DFT results

When InGaZnO4 (R3m) with Ta on 6.25% of the In sites (7.7×10²⁰ cm⁻³) (crystal with Ga and Zn in separate layers, periodic array of neutral dopants, at the undoped r2SCAN lattice, no spin-orbit coupling) is calculated with LAK on r2SCAN geometries (remark: the same calculation in HSE06 missed its lab check), the optical effective mass of the electrons is 0.532 m_e and the unscreened plasma energy is 1.99 eV.